DFT results

1. HgHF [P4/nmm]: DFT-r2SCAN average DOS within approximately ±0.2 eV of the Fermi level 0.161 states/eV per atom
2. ZrOTe [P63mc]: r²SCAN+D3(BJ) average DOS within approximately ±0.2 eV of the Fermi level 0.208 states/eV per atom
3. WRuCo [P63/mmc]: DFT-PBEsol average DOS within approximately ±0.2 eV of the Fermi level 0.585 states/eV per atom
4. L12 FePd3 [Pm-3m]: HISS (remark: doubtful: the run may have ended in a false, metastable or unconverged electronic or spin state) average DOS within approximately ±0.2 eV of the Fermi level 0.307 states/eV per atom, spin polarization around the Fermi energy -54.26 %, largest on-site spin moment 3.929 Bohr magnetons; vs experimental value: ordered moment 2.73 μB (AuCu3 type, for Fe, literature value, atomic order possibly incomplete)
5. RbTiBr3 [P63/mmc], -1.6% isotropic strain within the (11-20) plane: DFT-r2SCAN average DOS within approximately ±0.2 eV of the Fermi level 0.453 states/eV per atom
6. Co8Ni [I4/mmm]: DFT-r2SCAN average DOS within approximately ±0.2 eV of the Fermi level 0.763 states/eV per atom, spin polarization around the Fermi energy -67.99 %, G_VRH 102.5 GPa, Young's modulus (Voigt–Reuss–Hill average) 263.7 GPa, c11 378.7 GPa, c12 62.35 GPa
7. NbFeBC [P4/nmm]: DFT-PBEsol average DOS within approximately ±0.2 eV of the Fermi level 0.518 states/eV per atom, spin polarization around the Fermi energy -15.28 %, largest on-site spin moment 1.538 Bohr magnetons, magnetocrystalline anisotropy energy E_MCA (positive favors an easy axis) 0.091 meV atom⁻¹, magnetocrystalline anisotropy energy density (positive for an easy axis) 1.506 MJ/m³, local orbital moment on the most magnetic species 0.037 Bohr magnetons
8. Ti5Ni3 [P4/mmm]: DFT-PBEsol average DOS within approximately ±0.2 eV of the Fermi level 1.097 states/eV per atom
9. scandium digermanide [Cmcm], under +3.38% shear between [100] and [001]: rSCAN average DOS within approximately ±0.2 eV of the Fermi level 0.382 states/eV per atom
10. TiIr [P4/mmm], +3.6% shear strain between [001] and [100]: DFT-r2SCAN average DOS within approximately ±0.2 eV of the Fermi level 0.875 states/eV per atom, avg. Fermi velocity vF 4.535 10⁵ m/s, total energy per atom referenced to zero strain 4.813 meV atom⁻¹, shear stress τ 2.884 GPa
11. TaCo [Pm-3m], -3% isotropic strain within the (001) plane: DFT-HSE06 (remark: not the ground state) average DOS within approximately ±0.2 eV of the Fermi level 0.220 states/eV per atom, spin polarization around the Fermi energy 26.68 %, largest on-site spin moment 1.846 Bohr magnetons
12. WSb2 [I4/mcm]: DFT-PBEsol average DOS within approximately ±0.2 eV of the Fermi level 0.659 states/eV per atom, ΔE relative to Pnnm -93.31 meV atom⁻¹